KAg<sub>3</sub>Se<sub>2</sub> in C2/m, (1 1 0) face, 4.2 Å film
functional: SCAN
IP: 4.9 eV

body-centered cubic Ra, (1 1 0) face, 14.3 Å film
functional: PET-MAD-S 1.6 (machine-learned potential)
surface energy σ: 0.2 J m⁻²